DFT results

Nb2MoO8 (Cmm2, #35) by r2SCAN+rVV10 -> shear modulus 94 GPa, Young's modulus 238 GPa
LiVS2 (P63/mmc) by r2SCAN+rVV10 -> largest atomic moment 1.13 μB, magnetisation 0.00 T, lead of parallel spins over the best other order -56 meV per magnetic atom